{"compound": "chalcopyrite CdSnP2", "space_group": "I-42d", "method": "derived from HSE06 and from an estimate of the branch point (r2SCAN)", "shifted branch-point energy relative to the valence band maximum [eV]": 0.489}
{"compound": "tetragonal InO", "space_group": "No. 139", "method": "derived from HSE06 and from an estimate of the branch point (r2SCAN)", "shifted branch-point energy relative to the valence band maximum [eV]": 1.232}
{"compound": "tetragonal Bi₂Sr₄O", "space_group": "No. 107", "method": "derived from HSE06 and from an estimate of the branch point (r2SCAN+rVV10)", "shifted branch-point energy relative to the valence band maximum [eV]": 0.661}
{"compound": "tetragonal CdBaSbF", "space_group": "No. 129", "method": "derived from HSE06 and from an estimate of the branch point (r2SCAN+rVV10)", "shifted branch-point energy relative to the valence band maximum [eV]": -0.207}
{"compound": "tetragonal InTlSe₂", "space_group": "No. 140", "method": "derived from HSE06 and from an estimate of the branch point (r2SCAN)", "shifted branch-point energy relative to the valence band maximum [eV]": 0.652}
{"compound": "cubic ordered CdTe₀.₂₅S₀.₇₅", "space_group": "No. 215", "method": "derived from HSE06 and from an estimate of the branch point (r2SCAN)", "shifted branch-point energy relative to the valence band maximum [eV]": 1.485}
{"compound": "chalcopyrite ZnSiAs₂", "method": "derived from HSE06 and from an estimate of the branch point (r2SCAN+rVV10)", "shifted branch-point energy relative to the valence band maximum [eV]": 0.334}
{"compound": "TlIn5S6", "space_group": "P21/m", "method": "derived from HSE06 and from an estimate of the branch point (r2SCAN)", "shifted branch-point energy relative to the valence band maximum [eV]": 0.704}